[DFT-HSE06] CuZn2ScO4 (P-3m1, No. 164): theoretical smallest direct gap = 3.49 eV